Relaxed structures from a DFT study of the aqueous cleavage of the Ge-O bond of Ge(GeH3)3-OGeH3 (a cluster model of germanium's native oxide) by HF; 3 further explicit waters

They can include metastable forms and fragments. Learned potentials proposed many of the starting structures.

The reactants' complex (1 F, 5 Ge, 19 H and 4 O atoms, singlet), relaxed in B3LYP-D4 in a continuum of water:
29
pbc="F F F"
Ge -1.538 -1.006 -1.578
Ge -0.783 -0.711 0.729
Ge -2.548 0.216 2.149
Ge 0.301 -2.701 1.656
O 0.536 0.599 0.629
Ge 1.43 1.283 2.071
F 2.6 -2.186 -1.931
O 2.238 0.152 -1.42
O -0.386 2.627 -0.973
O 0.782 1.601 -3.228
H -0.381 -1.421 -2.505
H -2.174 0.29 -2.116
H -2.606 -2.119 -1.589
H -2.887 1.649 1.689
H -3.814 -0.657 2.029
H -2.117 0.259 3.628
H 1.712 -2.858 1.056
H -0.534 -3.949 1.306
H 0.421 -2.605 3.19
H 0.403 2.051 2.917
H 2.493 2.197 1.449
H 2.033 0.095 2.836
H 1.637 0.271 -0.638
H 1.772 0.626 -2.156
H 2.426 -1.207 -1.718
H -1.353 2.559 -0.968
H -0.082 1.914 -0.358
H 0.148 1.013 -3.667
H 0.271 2.016 -2.487

The products' complex (1 F, 5 Ge, 19 H and 4 O atoms, singlet), relaxed in B3LYP-D4 in a continuum of water:
29
pbc="F F F"
Ge -2.255 -2.065 0.775
Ge -1.929 -0.068 -0.596
Ge -1.438 2.013 0.596
Ge -1.046 -0.252 -2.865
O 0.705 -0.634 -0.171
Ge 1.522 -2.228 -0.558
F -3.734 0.26 -0.977
O 1.003 -0.026 2.47
O 2.318 1.434 -0.894
O 2.665 2.045 1.763
H -3.505 -1.834 1.651
H -2.503 -3.304 -0.109
H -1.048 -2.337 1.69
H -1.439 1.795 2.123
H -0.084 2.611 0.179
H -2.552 3.027 0.254
H -2.18 -0.014 -3.887
H -0.446 -1.649 -3.11
H 0.053 0.805 -3.091
H 2.361 -2.612 0.673
H 0.375 -3.214 -0.803
H 2.389 -2 -1.804
H 1.257 0.125 -0.494
H 0.16 0.303 2.817
H 0.804 -0.293 1.536
H 1.77 2.121 -1.303
H 2.478 1.753 0.03
H 2.05 1.348 2.104
H 2.248 2.887 2.001

An intermediate (1 F, 5 Ge, 19 H and 4 O atoms, singlet), relaxed in B3LYP-D4 in a continuum of water:
29
pbc="F F F"
Ge 1.11 2.124 -0.12
Ge 0.516 0.047 1.028
Ge -1.526 -1.286 0.825
Ge 2.459 -1.152 1.907
O 1.111 -0.935 -1.204
Ge 1.379 -2.689 -1.642
F -0.058 0.905 2.656
O -2.635 1.539 -0.913
O -0.89 0.239 -2.622
O -2.029 2.5 1.633
H 0.028 2.648 -1.079
H 1.365 3.196 0.962
H 2.414 1.91 -0.914
H -1.292 -2.611 1.583
H -2.697 -0.549 1.504
H -1.899 -1.619 -0.628
H 2.311 -2.668 1.673
H 2.593 -0.895 3.422
H 3.749 -0.676 1.208
H 1.007 -2.84 -3.125
H 0.486 -3.546 -0.731
H 2.869 -2.93 -1.373
H -1.652 3.39 1.56
H -3.389 0.95 -0.756
H -1.478 0.71 -1.98
H -0.537 0.938 -3.192
H 0.396 -0.529 -1.762
H -1.338 1.975 2.094
H -2.374 1.854 -0.015
